Calculated properties

At the LAK level, V₅TaN₆ in P6̄m2 shows a DOS within ~0.4 eV of E_F of 0.138 states/eV per atom.
At the DFT (r2SCAN) level, ReMo₃S₈ in P6̄m2 (under an applied pressure of 1.5 GPa) shows a DOS within ~0.4 eV of E_F of 0.248 states/eV per atom.
According to DFT (PBEsol), Ti5S8 in C2/m (-1.2% biaxial strain in the (001) plane) has a DOS within ~0.4 eV of E_F of 0.506 states/eV per atom, an energy relative to the unstrained structure of 3.274 meV per atom and an average in-plane stress (tensile positive) of -2.055 GPa.
According to DFT (PBEsol), Nb₂SnPb₃O₉ in P4/mmm has a DOS within ~0.4 eV of E_F of 0.296 states/eV per atom.
At the WC level, iron in I4/mmm (+2.4% (001) biaxial strain) shows a DOS within ~0.4 eV of E_F of 1.414 states/eV per atom, an ω_max(Γ) of the simulation cell of 249.7 cm^-1, a maximum spin magnetic moment on a single atom of 1.428 μB, an energy relative to the unstrained structure of 22.94 meV per atom and an average in-plane stress (tensile positive) of 10.76 GPa. In experiments on unstrained Fe (γ, Fm-3m), the ordered moment is 0.7 μB (for Fe, neutron diffraction).
At the PBE+D3(BJ) level, MoW₂NbSe₈ in P3m1 (-3.6% equibiaxial strain in (0001), other strain components zero) (remark: doubtful) shows a DOS within ~0.4 eV of E_F of 0.257 states/eV per atom.
According to DFT (PBE), SnTi₅N₆ in C2/m (+3% (001) biaxial strain) has a DOS within ~0.4 eV of E_F of 0.526 states/eV per atom, an energy relative to the unstrained structure of 25.62 meV per atom and an average in-plane stress (tensile positive) of 12.52 GPa.
At the DFT (PBE) level, Al₂CuRu in Amm2 (-3% (001) biaxial strain) shows a DOS within ~0.4 eV of E_F of 0.332 states/eV per atom.
At the DFT (r2SCAN) level, NbIr₂TiO₈ in Cmmm shows a DOS within ~0.4 eV of E_F of 0.287 states/eV per atom.
According to DFT (r2SCAN), W₂NbTaO₈ in Cmm2 (+2% (010) biaxial strain) (remark: doubtful: the cells may differ in a second way, such as a distortion that only some of them made, so their differences needn't come from the stated change) has a DOS within ~0.4 eV of E_F of 0.342 states/eV per atom, an energy relative to the unstrained structure of 29.84 meV per atom and an average in-plane stress (tensile positive) of 10.51 GPa.
At the DFT (PBE) level, Mn₂Ca₂N in P4/mmm (+1% (001) biaxial strain) shows a DOS within ~0.4 eV of E_F of 0.815 states/eV per atom, an energy relative to the unstrained structure of 1.315 meV per atom and an average in-plane stress (tensile positive) of 0.996 GPa.
At the DFT (PBE) level, Ga₄Ni₉Mn₃ in P4/mmm (+1.6% equibiaxial strain in (001), other strain components zero) shows a DOS within ~0.4 eV of E_F of 0.620 states/eV per atom, a near-E_F spin polarization of -19.35 %, a maximum spin magnetic moment on a single atom of 3.452 μB, an energy relative to the unstrained structure of 5.905 meV per atom and an average in-plane stress (tensile positive) of 4.862 GPa.